Computed values

With LDA on r²SCAN geometries, we obtain for slip by [001] on (110) in IrAl in Pm-3m (under 2% compressive biaxial strain in the plane) (remark: not checked against measurements; the true top may lie between two points) an unstable stacking fault energy γ_usf with in-plane relaxation also allowed of 692 mJ/m². Calculations on slip by 1/2[1-10] on the (111) plane in ZnTe in F-43m (cut between bilayers, i.e. shuffle set) with PBEsol on r²SCAN geometries (remark: not checked against measurements) yield an unstable SFE with out-of-plane relaxation only of 718 mJ/m². With RPBE on r²SCAN geometries, we obtain for slip by 1/2[1-10] on the (110) plane in TaC in Fm-3m (εxx = εyy = +2%, with x and y in the plane) (remark: not checked against measurements) an unstable SFE with out-of-plane relaxation only of 1371 mJ/m². With LDA on r²SCAN geometries, we obtain for slip by 1/2[1-10] on the (111) plane in BAs in F-43m (shuffle-type slip, 2×10²⁰ h⁺/cm³ of free carriers) (remark: not checked against measurements) an unstable SFE with out-of-plane relaxation only of 3014 mJ/m².